First-principles data

RuAl in P213 by DFT (LDA) (remark: without LO-TO splitting) => ω_max(Γ) 413 cm-1
GeBi2SeTe3 in Imm2, orthorhombic by PET-OMAD-S (machine-learned potential) (remark: without LO-TO splitting) => ω_max(Γ) 202 cm-1